r2SCAN gives BaRh5As2 (Immm) an average Ba Bader charge of 1.25 e, an average Rh Bader charge of -0.26 e and an average As Bader charge of 0.01 e.
r²SCAN shifted to the HSE06 gap + spin-orbit coupling predicts that BiYO₂S (#11) has an absorption threshold for vertical transitions at α = 1 μm⁻¹ of 3.09 eV, a theoretical absorption edge offset above E_g of 0.37 eV, an absorption threshold for vertical transitions at α = 10 μm⁻¹ of 3.39 eV, a direct absorption coefficient at 589 nm of 0.00 per μm and a photovoltaic efficiency limit of a 0.5 μm film from direct optical transitions of 3.0 %.
r²SCAN+rVV10 predicts that Ba₂N₂S (#15) has a stiffness matrix element C46 of -15.2 GPa.
r2SCAN predicts that RuRh₂Ba₃O₉ (#160) has a stiffness matrix element C11 of 191 GPa, a stiffness matrix element C12 of 71.8 GPa, a stiffness matrix element C13 of 66.2 GPa, a stiffness matrix element C33 of 188 GPa, a stiffness matrix element C44 of 30.8 GPa and a stiffness matrix element C14 of 1.5 GPa.
r2SCAN predicts that delafossite CuNdO₂ has a conduction-band effective mass parallel to the ab plane of 0.62 m_e and an electron m* (∥ c) of 0.72 m_e.
r2SCAN predicts that Cu₅Ni₅Sr₂ (#47) has a volume scaling exponent of the magnetic moment of 4.72 and a B of 111 GPa.
r²SCAN+U+rVV10 predicts that VBr₃ (#15) has an E(VB) − E(VB−1) in the spin channel of the valence-band maximum of 0.00 eV.
r2SCAN predicts that MnMoWTi (#216) has a density of states at the Fermi energy of 0.53 per eV per atom.
r²SCAN+U predicts that ULaO₄ (#166) has an energy above the ground-state hull of 0.0 meV/atom and a density ρ of 8.69 g/cm^3.
r2SCAN predicts that InY₈ (#139) has a PDOS(E_F) of yttrium 4d orbitals per eV per atom of Y of 0.82, a PDOS(E_F) of indium 5s orbitals per eV per atom of In of 0.020 and a PDOS(E_F) of indium 5p orbitals per eV per atom of In of 0.27.
r²SCAN+rVV10 predicts that CuPmPBr (#166) has an effective mass of holes in the a–b plane of 1.4 m_e and a hole effective mass along the c axis of 10 m_e.
r2SCAN gives Ba4Al3TiO4(PO4)4F4 (P-1) a volume magnetization μ_0M of 0.026 T and a spin polarization at the Fermi level of -100 %.
r2SCAN gives Pd₉YSr₂ (#166) an absorptive part of the interband relative permittivity at 0.5 eV of 43, an absorptive part of the interband relative permittivity at 0.75 eV of 35, an absorptive part of the interband relative permittivity at 1 eV of 43, an absorptive part of the interband relative permittivity at 1.25 eV of 38, an absorptive part of the interband relative permittivity at 1.5 eV of 27 and an absorptive part of the interband relative permittivity at 2 eV of 18.
r²SCAN + spin-orbit coupling gives γ-TeO₂ a r²SCAN energy gap with spin-orbit interaction of 3.36 eV. In experiments on TeO2 (P41212), the optical gap is 3.5 eV.
r2SCAN predicts that Ag₂PtPd (#194) has a mean atomic volume of 16.0 Å³ per atom.
r2SCAN predicts that Al₁₂Mg₁₆Y (#160) has an Y 4d PDOS per atom integrated over occupied states of 2.7, an occupied Y 4d band center relative to the Fermi level of -2.13 eV, an Al 3p PDOS per atom integrated over occupied states of 3.0 and an occupied Al 3p band center relative to the Fermi level of -3.22 eV.
r²SCAN+rVV10 gives V₂TiSe₆ (#12) a Ti 3d PDOS per atom integrated over occupied states of 2.7, an occupied Ti 3d band center relative to the Fermi level of -2.82 eV, a V 3d PDOS per atom integrated over occupied states of 3.8, an occupied V 3d band center relative to the Fermi level of -2.34 eV, a Se 4p PDOS per atom integrated over occupied states of 4.4 and an occupied Se 4p band center relative to the Fermi level of -3.01 eV.
r2SCAN gives ScSbO3 (C2/c) an energy above the ground-state hull of 74 meV/atom, a cohesion energy of 5.58 eV per atom, a density ρ of 5.12 g/cm^3 and a formation enthalpy with spin-orbit coupling of -2.551 eV per atom.
r2SCAN gives PtRb₂Cs₂O₄ (#12) a closest Pt–O contact distance of 1.94 Å, a closest Rb–O contact distance of 2.76 Å and a closest Cs–O contact distance of 2.99 Å.
r2SCAN gives Li4Cu3AcF12 (Im-3) a local magnetic moment on Cu of 0.55 μ_B and a local magnetic moment on F of 0.03 μ_B.
r2SCAN gives TiK₂Si₃O₉ (#146) a mean K Bader volume of 20.6 Å³, a mean Ti Bader volume of 6.8 Å³, a mean Si Bader volume of 2.8 Å³ and a mean O Bader volume of 16.8 Å³.
r2SCAN predicts that MoSc₂Ba₃O₉ (#164) has a Ba 5p PDOS per atom integrated over occupied states of 5.9, an occupied Ba 5p band centre relative to the VBM of -10.57 eV, a Sc 3d PDOS per atom integrated over occupied states of 1.3, an occupied Sc 3d band centre relative to the VBM of -2.16 eV, a Mo 4d PDOS per atom integrated over occupied states of 3.4 and an occupied Mo 4d band centre relative to the VBM of -4.35 eV.
r²SCAN+rVV10 predicts that BiSr₄PI₂ (#10) has a mean Sr Bader volume of 21.5 Å³, a mean Bi Bader volume of 56.8 Å³, a mean P Bader volume of 46.0 Å³ and a mean I Bader volume of 54.5 Å³.
r2SCAN predicts that Ga₂Co₂La₂N (#12) has a density of states at the Fermi energy of 0.34 per eV per atom.